We ran PBEsol on HSE06 geometries on an interstitial Ag atom in α-quartz silicon dioxide [#154] (charge +2, spin 1/2, about C2 symmetry, nucleus: O with 2 Si at 1.63 to 1.66 Å and 1 Ag at 2.50 Å, 2.5 Å from the atom with the most spin, mean of 2 alike) and found that its isotropic hyperfine parameter a for ¹⁷O is -13.8 MHz, its b(¹⁷O) in A∥ = a + 2b is -5.55 MHz, its ¹⁷O nuclear quadrupole coupling e²Qq/h is -4.66 MHz and its net unpaired spin inside the atomic Voronoi polyhedron is 0.032 electrons.

When a Cu-for-Ti substitution in rutile titania [#136] (charge +2, spin 5/2, about C1 symmetry, nucleus: O with 1 Cu at 1.97 Å and 2 Ti at 2.13 to 2.16 Å, 1.97 Å from the atom with the most spin, mean of 3 alike) is calculated with PBEsol on HSE06 geometries (remark: a lower, rearranged state exists; not a gapped ground state in this method), the isotropic hyperfine parameter a for ¹⁷O is -11.9 MHz, the b(¹⁷O) in A∥ = a + 2b is -15.5 MHz, the ¹⁷O nuclear quadrupole coupling e²Qq/h is -7.30 MHz and the net unpaired spin inside the atomic Voronoi polyhedron is 0.812 electrons.